Computed values

crystal & case & method & remark & ionization energy [eV] \\
\hline
pyrite-type CdS$_{2}$(001) & 9.4 Å thick layer & HSE06@PBE & - & 5.51 \\
4H-SiC(10-10) & H-passivated thin film, t = 5.3 Å & DFT-LDA & - & 5.28 \\
HfTe5 & sheet & r2SCAN+rVV10 & doubtful: the k-points may have missed a band edge, or a crossing of bands & 4.48 \\
erlichmanite (OsS$_{2}$) & (001) surface, 11.3 Å thick layer & HSE06 hybrid DFT & - & 5.54 \\